Simulation summary

Nb3Se5Cl7 in P21/m by HSE06 (remark: it relaxed far from the starting structure) → computed band-gap energy 2.26 eV; vs measured: band gap 1.49 eV (monoclinic, 300 K)